DFT results

Q: What does DFT-LDA give for hexagonal YAlO3 [P63/mmc] (remark: doubtful: it includes the strain energy of another functional's geometry)?
A: The structural energy difference relative to the Pm-3m form is -9.57 meV atom⁻¹.